Calculated properties

When Be11CN6 in #146 is calculated with diffusion Monte Carlo on cohesion (with LDA's fixed nodes, against r2SCAN), the correction by diffusion Monte Carlo to the cohesive energy is -0.26 eV per atom.

When BeSrI4 in #88 is calculated with diffusion Monte Carlo on cohesion (with LDA's fixed nodes, against r2SCAN), the correction by diffusion Monte Carlo to the cohesive energy is 0.03 eV per atom.

We ran diffusion Monte Carlo on cohesion (with LDA's fixed nodes, against r2SCAN) on SrCs2Te2 in #72 and found that its correction by diffusion Monte Carlo to the cohesive energy is 0.03 eV per atom.

We ran diffusion Monte Carlo on cohesion (with LDA's fixed nodes, against r2SCAN+rVV10) on Ca2BaP2 in #164 and found that its correction by diffusion Monte Carlo to the cohesive energy is -0.29 eV per atom.

When ScPS4 (scandium thiophosphate) in #14 is calculated with diffusion Monte Carlo on cohesion (with LDA's fixed nodes, against r2SCAN+rVV10), the correction by diffusion Monte Carlo to the cohesive energy is -0.21 eV per atom.

We ran diffusion Monte Carlo on cohesion (with LDA's fixed nodes, against r2SCAN) on Li3Sb in Fm-3m and found that its correction by diffusion Monte Carlo to the cohesive energy is 0.02 eV per atom.

We ran diffusion Monte Carlo on cohesion (with LDA's fixed nodes, against r2SCAN+rVV10) on SiAs4Te7 in P-3m1 and found that its correction by diffusion Monte Carlo to the cohesive energy is -0.10 eV per atom.

We ran diffusion Monte Carlo on cohesion (with LDA's fixed nodes, against r2SCAN+rVV10) on orthorhombic iodine in #64 and found that its correction by diffusion Monte Carlo to the cohesive energy is -0.17 eV per atom.